perovskite LaNiO<sub>3</sub> [R-3c, rhombohedral] (+2.4% uniaxial strain along [1-100], other dimensions held) was studied in HSE, where its density of states within about 0.2 eV of the Fermi level equals 0.229 states/eV per atom, its energy relative to the unstrained cell equals 4.730 meV/atom and its uniaxial stress, positive in tension equals 6.166 GPa. anatase TiO<sub>2</sub> (+2% biaxial strain in the (001) plane, other dimensions held) was studied in B3LYP, where its computed band gap equals 3.85 eV. Experimentally, unstrained TiO2 (anatase, I41/amd) has a band gap of 3.2 eV (bulk value). Within rVV10, C8H6Br2N2 [Pca21] is found to have a mean electron effective mass of 1.58 electron masses. Sr<sub>2</sub>CoAl<sub>2</sub>O<sub>6</sub> [C2/m, monoclinic] was studied in r²SCAN, where its net magnetic moment equals 0.27 μB per atom. CoAg<sub>5</sub>Al [I4mm, tetragonal] was studied in GGA-PBEsol, where its net magnetic moment equals 0.25 μB per atom. CH7N7O4 [Pc] (at 2 GPa) was studied in DFT-LDA, where its computed band gap equals 1.73 eV. Within DFT-LDA, Cd2Cu2PAs [P-6m2] is found to have a volume of 16.8 Å³ per atom. Within r²SCAN, ordered In<sub>0.2</sub>Al<sub>0.8</sub>P<sub>0.8</sub>As<sub>0.2</sub> [I-4, tetragonal] is found to have a formation energy of -0.65 eV per atom. Sr3Mo2Se7 [I4/mmm] was studied in r²SCAN, where its formation energy equals -1.16 eV per atom. Within r²SCAN, ZrTaV2GeSi [Pm] is found to have a volume of 15.7 Å³ per atom. Within r2SCAN+rVV10, TaVSn<sub>2</sub>Se<sub>8</sub> [P-1, triclinic] is found to have a net magnetic moment of 0.15 μB per atom. Within rVV10, C2ZnN2Te2 [C2/m] (at 0.5 GPa) is found to have a volume of 22.5 Å³ per atom. CoPdSi [P4/nmm, tetragonal] was studied in r²SCAN, where its lattice constant a equals 3.546 Å, its lattice constant c equals 5.987 Å, its density equals 8.532 g/cm³ and its mean distance to the nearest neighbour equals 2.297 Å. WTlOCl<sub>4</sub> [C2/m, monoclinic] was studied in r2SCAN+rVV10 (remark: doubtful: the cells may be in different spin or electronic states, so their differences needn't come from the stated change), where its mean distance from the W site to its first shell of neighbours equals 1.894 Å. Within GGA-PBEsol, Ca<sub>3</sub>La<sub>6</sub>BC<sub>2</sub>Sn<sub>3</sub> [C2/m, monoclinic] is found to have a density of states within about 0.4 eV of the Fermi level of 0.472 states/eV per atom. Within WC, Ca<sub>3</sub>Zn<sub>3</sub>Cd [Imm2, orthorhombic] is found to have a formation energy of -0.20 eV per atom. Within GGA-PBEsol, HgFe [P4/mmm] (on the lattice of PtFe) is found to have a mean distance to the nearest neighbour of 2.642 Å and a mean distance from the Hg site to its 12 nearest neighbours of 2.661 Å. FeNi<sub>9</sub>Zn<sub>2</sub> [P4/mmm, tetragonal] (at 5 GPa) was studied in r²SCAN, where its density of states within about 0.4 eV of the Fermi level equals 0.732 states/eV per atom, its spin polarisation near the Fermi level equals -50.09 % and its largest spin moment on one atom equals 3.089 μB. Within SevenNet-l3i5 (machine-learned potential), VCr<sub>2</sub>MgB<sub>4</sub> [Pmmm, orthorhombic] is found to have a lowest optical phonon at the zone centre (negative if imaginary) of 161.9 cm⁻¹. Within r²SCAN, NaLaTi<sub>2</sub>O<sub>6</sub> [P4/mmm, tetragonal] (+2% biaxial strain in the (100) plane, other dimensions held) (remark: doubtful) is found to have a mean electron effective mass of 0.69 electron masses. ScNbN<sub>2</sub> [P-6m2, hexagonal] was studied in PET-OMAD-S (machine-learned potential), where its volume equals 10.7 Å³ per atom. Mn<sub>2</sub>S<sub>3</sub> [R-3c, rhombohedral] (-0.5% biaxial strain in the (0001) plane) was studied in r²SCAN, where its net magnetic moment equals 0.00 μB per atom. Within BEEF-vdW, TiCu<sub>2</sub>Al [P4/mmm, tetragonal] (P4/mmm order with 33% unlike pairs) is found to have a density of states within about 0.4 eV of the Fermi level of 0.639 states/eV per atom, a spin polarisation near the Fermi level of 6.41 % and a largest spin moment on one atom of 0.564 μB. Within r²SCAN, NbCr2InB4 [Pmmm] (on the lattice of VCr2InB4) is found to have a computed band gap of 0.00 eV.